TaNbAs4 (Cm), -1.5% uniaxial strain along [001] by PBEsol => E_strained − E_unstrained 3.192 meV atom⁻¹, axial stress under uniaxial loading (tensile positive) -3.857 GPa
Mn2CoZn (P4mm), biaxial ε∥ = +0.75%, (100) plane by LDA => DOS within ~0.2 eV of EF 1.353 states/eV per atom, average vF 1.524 10⁵ m/s, degree of spin polarisation around EF -22.57 %, maximum local spin moment 3.610 Bohr magnetons
Nb2RuNi (P4/mmm) by RPA@r2SCAN => formation enthalpy -0.17 eV per atom
In3Se2S2 (C2/m) by r2SCAN+D3(BJ) => mean atomic volume 23.5 Å³/atom
Cd4HgS3Te2 (R3m) by SevenNet-0+D3(BJ) (machine-learned potential) => formation enthalpy -0.43 eV per atom
SrRuCoAs2 (I-4m2) by r2SCAN => formation enthalpy -0.68 eV per atom
Au3NbS3Te (R3m) by LDA => electron band mass 0.28 m_e
Pt2Si2S5O (Cm) by PBEsol (remark: doubtful: it includes the strain energy of another functional's geometry) => energy relative to the composition-weighted average of PtSiS3 and PtSiO3 in their C2/m forms -14.36 meV atom⁻¹